Computed values

Compound	Case	Functional	Remark	ΔE‡ relative to the separated reactants [eV]	Transition-state energy relative to the adsorbed state [eV]
amorphous SiO2 with 4.1 OH per nm²	reaction O-[C4H12NSi]* + Hf(MeCp)2Me(OMe) → O-Hf(MeCp)2(OMe)* + [C4H12NSi]Me (Hf(MeCp)2Me(OMe) = methoxo(methyl)bis(methylcyclopentadienyl)hafnium) at a full inhibitor layer of bis(dimethylamino)dimethylsilane (bound by SiMe2(NMe2)2 + H* → SiC4H12N* + C2H7N; 2.1 per nm²), 1.45 nm² cell	r²SCAN+rVV10	not checked against measurements; a higher saddle may lie on the way; an unconfirmed saddle; one patch of a glass that a learned potential made; the slab has a lower form	1.91	2.82